Calculated properties

Calculations on the (01-11) surface of ScAl2F9 (P-3m1) (ending in half a plane of F over F and ScAl2F6, from the bulk band edges) with r2SCAN meta-GGA yield an ionization potential of 11.39 eV.
With r2SCAN+rVV10, we obtain for the (01-18) surface of MgZnTe2 (R3m) (ending in MgZnTe2 over MgZnTe2, from the bulk band edges) an ionization potential of 5.73 eV.
With r2SCAN+rVV10, we obtain for the (001) surface of BaBi2Se4 (Cmcm) (ending in BaSe over Se, from the bulk band edges) an ionization potential of 4.69 eV.
With HSE06 hybrid DFT, we obtain for the (11-20) surface of rhombohedral HgGa$_{4}$Sb$_{4}$Te (R3m) (terminated by HgGa$_{4}$Sb$_{4}$Te over HgGa$_{4}$Sb$_{4}$Te, from the bulk band edges) an ionization potential of 4.82 eV.
With HSE06 hybrid DFT, we obtain for the (0001) surface of trigonal TiP$_{2}$O$_{6}$F$_{2}$ (P-3m1) (terminated by F over P, from the bulk band edges) an ionization potential of 9.06 eV.
Calculations on the (001) surface of K2MoOCl5 (Pnma) (ending in Cl over OCl and Cl, from the bulk band edges) with r2SCAN+rVV10 yield an ionization potential of 6.58 eV.
With r2SCAN meta-GGA, we obtain for the (102) surface of tetragonal Ba$_{2}$InO$_{3}$F (P4/nmm) (terminated by O over In (out of InO), a half layer of Ba, O, O (out of InO) and F, from the bulk band edges) an ionization potential of 3.71 eV.
With HSE06 hybrid DFT, we obtain for the (100) surface of PbFCl-type LaSF (terminated by a half layer of LaSF over LaSF, from the bulk band edges) an ionization potential of 6.07 eV.
Calculations on the (01-1) surface of triclinic Mg$_{2}$B$_{2}$O$_{5}$ (terminated by O over Mg, from the bulk band edges) with HSE06 hybrid DFT yield an ionization potential of 7.90 eV.
With HSE06 hybrid DFT, we obtain for the (110) surface of monoclinic LiAsO$_{3}$ (C2/c) (terminated by O (out of AsO$_{2}$) over AsO (out of AsO$_{2}$) and O, from the bulk band edges) an ionization potential of 11.00 eV.
Calculations on the (110) surface of monoclinic Ba$_{2}$TeSe$_{5}$ (Cm) (terminated by BaSe$_{2}$ over Te, from the bulk band edges) with r2SCAN+rVV10 yield an ionization potential of 4.49 eV.
With HSE06 hybrid DFT, we obtain for the (001) surface of triclinic C$_{20}$H$_{28}$N$_{8}$Na$_{2}$NiO$_{6}$ (P-1) (terminated by N (out of CN) over a half layer of H, C (out of CN), a half layer of H, C, N (out of CN), a half layer of H, H, C, N, C (out of CN) and H, from the bulk band edges) an ionization potential of 6.06 eV.
With HSE06 hybrid DFT, we obtain for the (001) surface of orthorhombic CuNb$_{2}$O$_{6}$ (terminated by O over O and O, from the bulk band edges) an ionization potential of 8.12 eV.
With r2SCAN+rVV10, we obtain for the (101) surface of orthorhombic (H$_{3}$O)CdCl$_{3}$ (Pnma) (terminated by Cl over 2 Cl, from the bulk band edges) an ionization potential of 7.88 eV.
With r2SCAN meta-GGA, we obtain for the (130) surface of BaSc2Si3O10 (P21/m) (ending in O over O and O, from the bulk band edges) an ionization potential of 7.59 eV.
With r2SCAN meta-GGA, we obtain for the (11-20) surface of rhombohedral Co$_{2}$Sn$_{3}$Te$_{3}$ (R-3) (terminated by Te over Sn$_{3}$Te$_{2}$, from the bulk band edges) an ionization potential of 4.75 eV.
With r2SCAN+U, we obtain for the (110) face of A-site-ordered perovskite YMn3Al4O12 (outermost layer 2 O, subsurface O, from the bulk band edges) an ionization potential of 7.50 eV.
Calculations on the (20-1) surface of monoclinic BeSnAsP (Cc) (terminated by P over Sn, from the bulk band edges) with HSE06 hybrid DFT yield an ionization potential of 5.50 eV.
With HSE06 hybrid DFT, we obtain for the (101) surface of tetragonal Cu$_{2}$CdSnTe$_{4}$ (I-42m) (terminated by a half layer of Cd over Te, from the bulk band edges) an ionization potential of 5.20 eV.
Calculations on the (100) surface of cubic In$_{8}$As$_{7}$P (F-43m) (terminated by a half layer of In over 4 As, from the bulk band edges) with r2SCAN+rVV10 yield an ionization potential of 4.76 eV.
Calculations on the (100) surface of BaTm2S4 (Pnma) (ending in Ba over S, from the bulk band edges) with HSE06 hybrid DFT (remark: 4f levels left out) yield an ionization potential of 4.79 eV.
Calculations on the (101) surface of orthorhombic Ba$_{2}$SrO$_{3}$ (Immm) (terminated by BaO over SrO, from the bulk band edges) with HSE06 hybrid DFT yield an ionization potential of 3.77 eV.
With r2SCAN+rVV10, we obtain for the (20-1) surface of monoclinic Ge$_{2}$Se$_{3}$S (Cm) (terminated by Se over S, from the bulk band edges) an ionization potential of 6.09 eV.
Calculations on the (101) surface of orthorhombic SrSc$_{2}$O$_{4}$ (Pnma) (terminated by O over ScO, a half layer of O and SrO, from the bulk band edges) with HSE06 hybrid DFT yield an ionization potential of 7.34 eV.
Calculations on the (100) surface of tetragonal SrPdF$_{4}$ (I4/mcm) (terminated by 2 F over SrPd, from the bulk band edges) with HSE06 hybrid DFT yield an ionization potential of 7.69 eV.
With HSE06 hybrid DFT, we obtain for the (010) surface of monoclinic BeGeAsP (Cc) (terminated by GeAs over BeP, from the bulk band edges) an ionization potential of 5.49 eV.
With HSE06 hybrid DFT, we obtain for the (01-12) surface of rhombohedral Sr$_{4}$NiO$_{6}$ (R-3c) (terminated by a half layer of Sr over O, from the bulk band edges) an ionization potential of 3.02 eV.
With r2SCAN meta-GGA, we obtain for the (102) surface of tetragonal YCuOTe (P4/nmm) (terminated by CuO over Te, from the bulk band edges) an ionization potential of 4.20 eV.
With HSE06 hybrid DFT, we obtain for the (11-20) surface of trigonal AgC$_{2}$N$_{3}$ (P3$_{1}$21) (terminated by AgC$_{2}$N$_{4}$ (out of Ag$_{3}$C$_{2}$N$_{4}$) over 2 C, 2 N, Ag$_{3}$C$_{2}$N$_{4}$ and 2 C, from the bulk band edges) an ionization potential of 7.36 eV.
With HSE06 hybrid DFT, we obtain for the (010) surface of triclinic CuGeF$_{6}$ (P-1) (terminated by F over 2 F, from the bulk band edges) an ionization potential of 10.70 eV.
Calculations on the (111) surface of tolovkite (IrSbS) (terminated by 3 S over Sb, from the bulk band edges) with HSE06 hybrid DFT yield an ionization potential of 6.55 eV.
Calculations on the (0001) surface of β-HfNCl (terminated by Cl over Hf, from the bulk band edges) with r2SCAN+rVV10 yield an ionization potential of 6.77 eV.